1. t-Hf0.5Zr0.5O2 (space group P42/nmc) co-doped with 12.5% Al and 6.25% Ti on cation sites plus 3.12% compensating V_O per O site, unstressed, disorder represented by a single Hf13Zr13Al4Ti2O62 quasirandom cell: HSE06 (remark: not checked against measurements; the tetragonal cell is distorted, and is tetragonal only on average) mean optical dielectric constant 4.34
2. tetragonal (P42/nmc) Hf0.5Zr0.5O2 with La on 6.25% of the cation sites and P on 6.25% of the cation sites, stress-free, one quasi-random Hf14Zr14La2P2O64 cell: LDA (remark: not checked against measurements; the tetragonal cell is distorted, and is tetragonal only on average; the cell is held, and may deform if free) mean optical dielectric constant 5.17
3. aluminum and tantalum co-doped Hf0.5Zr0.5O2, monoclinic P21/c polymorph, 3.12% and 3.12% of cation sites respectively, unstressed, disorder represented by a single Hf15Zr15AlTaO64 quasirandom cell: LDA (remark: not checked against measurements) mean optical dielectric constant 5.14
4. yttrium and tantalum co-doped ZrO2, monoclinic P21/c polymorph, 6.25% and 6.25% of cation sites respectively, unstressed, disorder represented by a single Zr28Y2Ta2O64 quasirandom cell: LDA (remark: not checked against measurements) mean optical dielectric constant 5.29
5. polar orthorhombic HfO2 (space group Pca2_1) with 3.12% of the cations replaced by Y and 3.12% by Nb, unstressed, disorder represented by a single Hf30YNbO64 quasirandom cell: LDA (remark: not checked against measurements) mean optical dielectric constant 5.21
6. Pca2₁ Hf0.5Zr0.5O2 with 12.5% Tb on cation sites, compensated by vacancies on 3.12% of O sites, unstressed, disorder represented by a single Hf14Zr14Tb4O62 quasirandom cell: r2SCAN (remark: not checked against measurements) mean optical dielectric constant 4.73
7. polar orthorhombic (Pca21) Hf0.5Zr0.5O2 with Eu on 6.25% of the cation sites and compensating vacancies on 1.56% of the O sites, stress-free, one quasi-random Hf15Zr15Eu2O63 cell: HSE06 (remark: not checked against measurements) mean optical dielectric constant 4.50
8. t-Hf0.5Zr0.5O2:Nd (P42/nmc) with 12.5% Nd on the cation sublattice and 3.12% charge-compensating V_O on the O sublattice, unstressed, disorder represented by a single Hf14Zr14Nd4O62 quasirandom cell: HSE06 (remark: not checked against measurements) mean optical dielectric constant 4.52
9. Pca2₁ HfO2 with 12.5% Er on cation sites, compensated by vacancies on 3.12% of O sites, unstressed, disorder represented by a single Hf28Er4O62 quasirandom cell: HSE06 (remark: not checked against measurements) mean optical dielectric constant 4.30
10. monoclinic P21/c ZrO2 with 9.38% cation-site Ca doping and 4.69% of O sites vacant for charge compensation, unstressed, disorder represented by a single Zr29Ca3O61 quasirandom cell: HSE06 (remark: not checked against measurements) mean optical dielectric constant 4.32
11. 3.12 cat.% Mg-doped tetragonal Hf0.5Zr0.5O2 (P42/nmc) with 1.56% compensating plus 3.12% uncompensated vacancies on the O sites, unstressed, disorder represented by a single Zr16Hf15MgO61 quasirandom cell: HSE06 (remark: not checked against measurements; the tetragonal cell is distorted, and is tetragonal only on average; the cell is held, and may deform if free) mean optical dielectric constant 4.92
12. monoclinic P21/c Hf0.5Zr0.5O2 with 6.25% cation-site Zn doping and 3.12% of O sites vacant for charge compensation, unstressed, disorder represented by a single Hf15Zr15Zn2O62 quasirandom cell: r2SCAN (remark: not checked against measurements) mean optical dielectric constant 4.61
13. t-ZrO2:Nd (P42/nmc) with 6.25% Nd on the cation sublattice and 1.56% charge-compensating V_O on the O sublattice, Zr30Nd2O63 SQS supercell, one configuration, matched to the polar phase's (111) plane at 0% biaxial strain, own lowest-energy orientation: r2SCAN (remark: not checked against measurements; the tetragonal cell is distorted, and is tetragonal only on average) mean optical dielectric constant 5.01
14. Pca2₁ HfO2 with 12.5% In on cation sites, compensated by vacancies on 3.12% of O sites, unstressed, disorder represented by a single Hf28In4O62 quasirandom cell: PBEsol (remark: not checked against measurements) mean optical dielectric constant 5.06
15. t-Hf0.5Zr0.5O2:Be (P42/nmc) with 9.38% Be on the cation sublattice and 4.69% charge-compensating V_O on the O sublattice, unstressed, disorder represented by a single Zr15Hf14Be3O61 quasirandom cell: LDA (remark: not checked against measurements; the tetragonal cell is distorted, and is tetragonal only on average) mean optical dielectric constant 5.10
16. t-Hf0.5Zr0.5O2:Al (P42/nmc) with 6.25% Al on the cation sublattice and 1.56% charge-compensating V_O on the O sublattice, Hf15Zr15Al2O63 SQS supercell, one configuration, matched to the polar phase's (111) plane at -2% biaxial strain, own lowest-energy orientation: PBEsol (remark: not checked against measurements; the tetragonal cell is distorted, and is tetragonal only on average) mean optical dielectric constant 5.14